{"compound": "cesium borohydride (CsBH4)", "space_group": "F-43m", "system": "(001) surface plane, 10.8 Å film", "method": "DFT-LDA", "ionisation energy [eV]": 6.53}
{"compound": "Al2MgSe4", "space_group": "R-3m", "system": "2D form, 2 layers", "method": "HSE03+SOC", "ionisation energy [eV]": 5.22}
{"compound": "ZnCdMgSe3", "space_group": "P3m1", "system": "(11-20) surface plane, 6.2 Å film", "method": "HSE06 hybrid DFT", "ionisation energy [eV]": 6.33}
{"compound": "SnCsS3", "space_group": "P-1", "system": "(110) surface plane, 7.2 Å film", "method": "r2SCAN meta-GGA", "ionisation energy [eV]": 5.24}
{"compound": "SnCa3Se4", "space_group": "P4/mmm", "system": "(110) surface plane, 8.8 Å film", "method": "DFT (PBEsol)", "ionisation energy [eV]": 3.94}
{"compound": "TiP2O6F2", "space_group": "P-3", "system": "sheet, 2 layers", "method": "HSEsol", "ionisation energy [eV]": 9.64}
{"compound": "NpLi2Na2O5", "space_group": "Cm", "system": "(010) surface plane, 4.5 Å film", "method": "HSE06 hybrid DFT", "ionisation energy [eV]": 5.51}
{"compound": "NaKGe2As2", "system": "(11-20)-oriented film, about 8 Å thick, with In for the outermost Na", "method": "HSE06 hybrid DFT", "ionisation energy [eV]": 3.55}
{"compound": "SnNaF2Cl", "space_group": "P21/m", "system": "(001) surface plane, 7.7 Å film", "method": "DFT (PBEsol)", "ionisation energy [eV]": 5.99}
{"compound": "Ga5P3As2", "space_group": "Imm2", "system": "(010) surface, 9.8 Å film", "method": "TASK", "ionisation energy [eV]": 5.45}
{"compound": "Ga4P3Sb", "space_group": "Cm", "system": "(010) surface, 5.9 Å film", "method": "HISS+SOC", "ionisation energy [eV]": 5.80}
{"compound": "NbBi2NaO6", "space_group": "P21/c", "system": "(010) surface plane, 12.1 Å film", "method": "HSE06 hybrid DFT", "ionisation energy [eV]": 6.38}
{"compound": "Hg2SeTe", "space_group": "Pmn21", "system": "(110) surface plane, 12.0 Å film", "method": "HSE06 hybrid DFT", "remark": "doubtful: the cells may differ in a second way, such as a distortion that only some of them made, so their differences needn't come from the stated change", "ionisation energy [eV]": 5.87}
{"compound": "B3NPAs", "space_group": "Cm", "system": "(010) surface plane, 4.4 Å film", "method": "DFT (PBEsol)", "ionisation energy [eV]": 5.28}
{"compound": "ZrRb2Cl4Br2", "space_group": "C2/m", "system": "(010) surface plane, 14.5 Å film", "method": "DFT (PBEsol)", "ionisation energy [eV]": 6.95}
{"compound": "HgB2C8N8", "space_group": "P-3m1", "system": "2D form, 2 layers", "method": "rVV10", "ionisation energy [eV]": 9.66}
{"compound": "BiSbSeTe2", "space_group": "R-3m", "system": "sheet, 2 layers", "method": "r2SCAN+D3(BJ)", "ionisation energy [eV]": 5.18}
{"compound": "GeSi5C2", "space_group": "P3m1", "system": "(11-20) surface, 8.4 Å film", "method": "BLYP", "ionisation energy [eV]": 4.29}
{"compound": "Ga2In6TeSe7", "system": "Cd incorporated on the In sublattice (site 3 of 6) in a sheet, 1 in 12", "method": "HSE06 hybrid DFT", "remark": "doubtful", "ionisation energy [eV]": 6.20}
{"compound": "BiAsS3", "space_group": "Pnma", "system": "(010) surface plane, 7.5 Å film", "method": "vdW-DF3-opt2", "ionisation energy [eV]": 5.49}
{"compound": "CaTiN2", "space_group": "Pmmn", "system": "(100) surface, 5.4 Å film", "method": "DFT (PBEsol)", "ionisation energy [eV]": 3.61}
{"compound": "AlIn2P3", "space_group": "Cm", "system": "(010) surface plane, 18.3 Å film", "method": "HSE06 hybrid DFT", "ionisation energy [eV]": 5.77}
{"compound": "TaLi2O3", "space_group": "C2/m", "system": "(010) surface plane, 4.4 Å film", "method": "DFT (PBEsol)", "ionisation energy [eV]": 4.66}
{"compound": "GaCaLiN2", "space_group": "P21/c", "system": "(010) surface plane, 6.9 Å film", "method": "r2SCAN+D4", "ionisation energy [eV]": 4.04}
{"compound": "MgLiCl2Br", "space_group": "P21/m", "system": "(100) surface plane, 12.5 Å film", "method": "HSE06 hybrid DFT", "ionisation energy [eV]": 8.07}
{"compound": "Sn2Pt3SeS9", "space_group": "Cm", "system": "2D form, 2 layers", "method": "r2SCAN meta-GGA", "remark": "doubtful", "ionisation energy [eV]": 6.13}
{"compound": "cobalt pyrophosphate (Co2P2O7)", "space_group": "P21/c", "system": "(010) surface plane, 9.7 Å film", "method": "r2SCAN+rVV10", "remark": "not the ground state", "ionisation energy [eV]": 6.28}
{"compound": "diphosphorus trisulfide (P2S3)", "space_group": "Pmn21", "system": "2D form, 4 layers", "method": "r2SCAN meta-GGA", "ionisation energy [eV]": 6.28}
{"compound": "Ga3In2As3Sb2", "space_group": "Imm2", "system": "(100) surface plane, 8.5 Å film", "method": "DFT-LDA", "ionisation energy [eV]": 4.82}
{"compound": "Ti2TeSe6", "system": "Po substituting for Te in a sheet, 1 in 5", "method": "DFT (PBEsol)", "ionisation energy [eV]": 5.38}
{"compound": "potassium uranate (K2UO4)", "space_group": "I4/mmm", "system": "(001) surface plane, 13.2 Å film", "method": "r2SCAN meta-GGA", "ionisation energy [eV]": 4.17}
{"compound": "GaCu2AsSe4", "space_group": "I-42m", "system": "(100) surface plane, 5.7 Å film", "method": "DFT (PBEsol)", "ionisation energy [eV]": 5.78}